Computed values

rock-salt MgO, (001) film at -1% biaxial strain, space group I4/mmm, pseudocubic axes a ≤ b, single domain at 0 K and fixed strain
functional: r2SCAN+rVV10 with PBEsol's Born charges and ε∞
remark: not checked against measurements; r2SCAN+rVV10 misses the rise in permittivity seen in real (Be,Mg)O films
permittivity between fields of ±1 MV/cm (normal to the film): 10.3
polarization induced by 1 MV/cm (normal to the film): 0.83 μC/cm²
energy density stored at 1 MV/cm (normal to the film): 0.41 J/cm³

otherwise clean GaAs(001)-β2(2×4), reaction Ga(CH3)2* → GaCH3* + CH3* (decomposition of an adsorbed fragment; the group's CH3 moves to a surface Ga atom that is two bonds from its site, and its Ga atom bonds to a surface As atom that is bonded to its site) at a threefold atom at the trench's edge and the dimer atom that it bears (Ga-CH3 and As-Ga(CH3)2), 2.55 nm² cell
functional: HSE06-D3(BJ)//r2SCAN+rVV10
remark: r2SCAN+rVV10 missed its lab check on barriers; the surface rearranged as it relaxed
activation barrier: 1.27 eV
reverse barrier: 0.91 eV

the gas-phase ion-pair formation e⁻ + S2F2 → SF⁺ + SF⁻ + e⁻, parent molecule: disulfur difluoride
functional: B2GP-PLYP-D3(BJ)//ωB97X-D3(BJ)
remark: not checked against measurements
thermochemical threshold energy at 0 K: 11.10 eV

CoSi₂ (space group Fm-3m), freestanding 0.61 nm thick membrane with (111) surface orientation, made, slab of 6 atomic layers cleaved to leave Si 0.77 Å above the underlying Co plane on each face, upper face carrying an ordered array of 8.2 H adatoms per nm²
functional: RPBE on rescaled r2SCAN geometries
density of states at the Fermi level (per atom of the conductor): 0.247 states/(eV atom)

bond-breaking step that turns adsorbed CH₂OH into adsorbed HCHO plus hydrogen adatom on N/Ti-terminated TiN(100)
functional: rev-vdW-DF2
remark: this method missed its lab check
activation barrier from the adsorbed reactant: 0.64 eV

β-Si₃N₄(0001) substrate with reactive-site densities of 6.0 NH₂/nm² and 6.0 NH/nm², reaction N-BCl2* + N2H4 → N-BCl(NHNH2)* + HCl (co-reactant's ligand exchange; following N-H* + BCl3 → N-BCl2* + HCl; the grafted B is bonded to one NH of the surface), surface cell area 1.50 nm²
functional: ωB97M-V//r2SCAN+rVV10 with a CCSD(T) cluster correction
remark: r2SCAN+rVV10 missed its lab check on barriers
activation barrier (from the adsorbed state): 0.67 eV
transition-state energy (relative to the separated reactants): -0.46 eV
reverse barrier (from the adsorbed products): 0.11 eV
overall barrier (largest rise from any state to a later one, desorption included): 0.82 eV

Al₃O₃N glass, one H2 molecule, at the minimum-energy site of one simulation cell, centre 2.21 Å from the closest atom of the guest-free glass, closest contact H···O = 2.04 Å
functional: rev-vdW-DF2 on r2SCAN+rVV10 geometries
remark: not checked against measurements; a learned potential made the glass; for the intact gas, which may also react with the glass
solution energy (from the free gas, negative if bound): 0.66 eV

gas-phase dissociation Mo(CO)4(NMe3)⁺ (rearranged) → Mo(CO)3(NMe3) + CO⁺
functional: ωB97M-V//ωB97X-D3(BJ)
remark: not checked against measurements; far from the other functionals
dissociation energy at 0 K: 8.82 eV

bilayer of a-HfO₂ on top of a-Al₂O₃, model's 4 O atoms bonded to three Al and one Hf in the amorphous Al2O3 in a stack
functional: PBEsol on HSE06 geometries
remark: atoms' shifts narrowly missed their lab check; one small model of the interface; the band offset between the layers probably has the wrong sign
mean initial-state O 1s binding-energy shift (relative to the mean line inside the amorphous HfO2): -0.04 eV
lowest initial-state O 1s binding-energy shift (relative to the mean line inside the amorphous HfO2): -0.36 eV
highest initial-state O 1s binding-energy shift (relative to the mean line inside the amorphous HfO2): 0.32 eV

SiICH3 adsorbed on Si/Ti-terminated Ti5Si3(0001)
functional: rev-vdW-DF2
remark: the program warned about an electronic state
Si-I bond length within the adsorbate: 2.78 Å

F-terminated bixbyite In₂O₃(111) (3.4 F nm⁻²), reaction In* + 3 F* + 3 SiCl4(g) → In vacancy + InCl3(g) + 3 SiFCl3(g) at a top In atom (originally bonded to 3 O and 3 F), surface unit cell of 1.78 nm²
functional: rev-vdW-DF2//r2SCAN+rVV10
remark: r2SCAN+rVV10 missed its lab check on which materials etch
overall reaction energy per atom removed: 2.34 eV

low quartz (SiO₂), silicon-site aluminum (Al_Si), charge +1, spin 1, about C2 symmetry, nucleus: Si with 4 O at 1.59 to 1.69 Å, 1.69 Å from the atom with the most spin, mean of 2 alike
functional: DFT-HSE06
remark: HSE06, which gave the structure, may spread the hole too far
net spin on the atom (in its Voronoi cell): -0.015 electrons
net s spin on the atom (in its PAW sphere): -0.003 electrons
net p spin on the atom (in its PAW sphere): -0.010 electrons
net d spin on the atom (in its PAW sphere): -0.005 electrons